First-principles data

diffusion of carbon atoms along the Σ9 coincidence-site-lattice symmetric tilt boundary (114)[11̄0] in fcc rhodium by RPBE (remark: the same calculation in r2SCAN missed its lab check) → total activation energy for diffusion along [11̄0] 0.77 eV, total activation energy for diffusion along [221̄] 1.79 eV, activation energy in the easiest direction minus the bulk value -0.77 eV, activation energy in the easiest direction minus the bulk value, plus the segregation energy -1.22 eV
Al diffusion along the Σ7 (111) twist grain boundary in fcc Cu by GGA-PBEsol (remark: the same calculation in r2SCAN missed its lab check) → total activation energy for diffusion along [32̄1̄] 1.52 eV, total activation energy for diffusion along [145̄] 1.54 eV, activation energy in the easiest direction minus the bulk value -0.46 eV, activation energy in the easiest direction minus the bulk value, plus the segregation energy -0.54 eV